[DFT-r2SCAN] KHfON (space group Pca2_1): SOC-corrected cohesive energy = 5.72 eV per atom
[DFT-r2SCAN] Ni2IrZn (space group Pmm2): SOC-corrected cohesive energy = 4.37 eV per atom
[DFT-r2SCAN] sulvanite-type copper tantalum sulfide: SOC-corrected cohesive energy = 4.58 eV per atom
[DFT-r2SCAN] KNaWO2F4 (space group P4/nmm): SOC-corrected cohesive energy = 4.78 eV per atom